Q: What does r2SCAN meta-GGA give for Ti3Mn2Fe [P4/mmm]?
A: The manganese site moment is 2.01 μB and the iron site moment is 1.47 μB.

Q: What does r2SCAN meta-GGA give for MoMn8Ru3 [P3m1]?
A: The average atomic basin volume of molybdenum from Bader analysis is 15.4 Å^3, the average atomic basin volume of manganese from Bader analysis is 11.0 Å^3 and the average atomic basin volume of ruthenium from Bader analysis is 17.1 Å^3.

Task: estimate the r2SCAN+rVV10 result for La2NiTe [R-3m].
Answer: σ_abs/V for a small spherical nanoparticle in water at λ = 400–700 nm 13 μm²/μm³ and σ_abs/V for a small spherical nanoparticle in water at λ = 700–1350 nm 11 μm²/μm³

Q: What does r2SCAN meta-GGA give for Fe3Pd3Pt2 [Cmmm] (remark: metallic, and in good metals electrons carry most of the heat)?
A: The bulk-to-shear modulus ratio is 2.60, the longitudinal acoustic velocity is 4.84 km s⁻¹, the speed of sound (transverse waves) is 2.44 km s⁻¹, the average elastic wave velocity v_m is 2.74 km s⁻¹, the Debye temperature (Θ_D) is 337 K and the κ_ph,min is 0.92 W/(m K).